Calculated properties

dimerized (100) surface of Si0.5Ge0.5 with (2×1) periodicity and one hydrogen atom adsorbed on each dimer atom, surface Ge atom (bonded to H, 2 Si and Ge; level with the surface's top heavy atom; one of 2 alike)
functional: r2SCAN+rVV10
remark: one random arrangement of the alloy
Ge–H bond length: 1.54 Å
shortest Ge-Si bond distance: 2.40 Å
length of the longest germanium–silicon bond: 2.46 Å
internuclear distance of the germanium-germanium bond: 2.44 Å